First-principles data

TiIrRhIn (space group I-4m2) | LDA | ΔEf -0.7 eV/atom
Ni5SiAs (space group P4/mmm) | PBEsol | ΔEf -0.4 eV/atom
Cd2ISb (space group I-42d) | r²SCAN+SOC | ΔEf -0.4 eV/atom
Cd3S2Te (space group P3m1) | PET-OMat-S+D3(BJ) (machine-learned potential) | ΔEf -0.5 eV/atom
AlFeGa (space group Fdd2) | SevenNet-0 (machine-learned potential) | ΔEf -0.2 eV/atom
Au2LiZn4 (space group R-3m) | PET-MAD-S 1.6 (machine-learned potential) | ΔEf -0.3 eV/atom
Ag2AlLa2Si (space group P3m1) | optB88-vdW (remark: doubtful: it includes the strain energy of another functional's geometry) | ΔEf -0.4 eV/atom
Cu4GeSiTe6 (space group Cm) | PBEsol | ΔEf 0.0 eV/atom
Ge6S2SeTe3 (space group C2/m) | PET-MAD-S 1.6 (machine-learned potential) | ΔEf -0.1 eV/atom
Nb4Pt (space group Fmmm) | PET-OMAD-S (machine-learned potential) | ΔEf -0.2 eV/atom
LaPdZn4 (space group F-43m) | r2SCAN | ΔEf -0.3 eV/atom
BaLaAu2As2 (space group P-3m1) | r2SCAN | ΔEf -1.1 eV/atom
Ba2SrO3 (space group Cmcm) | MACE-MPA-0 (machine-learned potential) | ΔEf -2.6 eV/atom
Al4In2P3Sb3 (space group P3m1) | PBEsol | ΔEf -0.2 eV/atom
Ba3Sr3Zn2 (space group Immm) | WC | ΔEf 0.0 eV/atom
C4CdN8Sr3 (space group R-3m) | PET-OMAD-S (machine-learned potential) | ΔEf -0.7 eV/atom